Calculated properties

tetragonal Sr5Au3 (space group I4/mcm) by r2SCAN meta-GGA -> g(EF) 0.56 per eV per atom
orthorhombic CuMnNbS4 (space group Imma) by r2SCAN meta-GGA -> g(EF) 0.36 per eV per atom
orthorhombic Y2PtZn5 (space group Cmcm) by r2SCAN meta-GGA -> g(EF) 0.39 per eV per atom
orthorhombic NbMoIrPt (space group Pmmm) by r2SCAN meta-GGA -> g(EF) 0.47 per eV per atom
tetragonal SrMgInGe2 (space group I-4m2) by r2SCAN meta-GGA -> g(EF) 0.31 per eV per atom
hexagonal Sc5In4 (space group P63/mcm) by r2SCAN meta-GGA -> g(EF) 0.68 per eV per atom
rhombohedral Ca3Zn8Ga (space group R3m) by r2SCAN meta-GGA -> g(EF) 0.38 per eV per atom
trigonal HfZr2Mn8Al (space group P3m1) by r2SCAN meta-GGA -> g(EF) 0.65 per eV per atom
tetragonal Y2Pt4Ge3Sb (space group P-4m2) by r2SCAN meta-GGA -> g(EF) 0.55 per eV per atom
orthorhombic Mn2Zn6Ga (space group Fmmm) by r2SCAN meta-GGA -> g(EF) 0.36 per eV per atom
orthorhombic ordered Ba2.5Sr2.5Bi3 (space group Amm2) by r²SCAN+rVV10 -> g(EF) 0.004 per eV per atom
hexagonal La2Ru2I (space group P63/mmc) by r²SCAN+rVV10 -> g(EF) 0.31 per eV per atom
monoclinic Zr6P5 (space group C2/m) by r2SCAN meta-GGA -> g(EF) 0.48 per eV per atom
monoclinic HfZrTiNi4As4 (space group Pm) by r2SCAN meta-GGA -> g(EF) 0.20 per eV per atom
tetragonal Sr2NiPt3Ga4 (space group P-4m2) by r2SCAN meta-GGA -> g(EF) 0.51 per eV per atom
orthorhombic Rh5GeSi2 (space group Pbam) by r2SCAN meta-GGA -> g(EF) 0.53 per eV per atom
Ta5Nb5Ir2 (space group C2/m) by r2SCAN meta-GGA -> g(EF) 0.50 per eV per atom
trigonal V4CP2N (space group P-3m1) by r2SCAN meta-GGA -> g(EF) 0.56 per eV per atom
hexagonal Ca3OsN3 (space group P63/m) by r2SCAN meta-GGA -> g(EF) 0.26 per eV per atom
La3Au4In2 (space group C2/m) by r2SCAN meta-GGA -> g(EF) 0.65 per eV per atom
Cu8AlSi2 (space group Immm) by r2SCAN meta-GGA -> g(EF) 0.24 per eV per atom
orthorhombic Sc2IrPdIn4 (space group Amm2) by r2SCAN meta-GGA -> g(EF) 0.51 per eV per atom
hexagonal Sc10Ga3Bi3 (space group P-62m) by r2SCAN meta-GGA -> g(EF) 0.56 per eV per atom
orthorhombic Sr2Pd3Ga5 (space group Ibam) by r2SCAN meta-GGA -> g(EF) 0.36 per eV per atom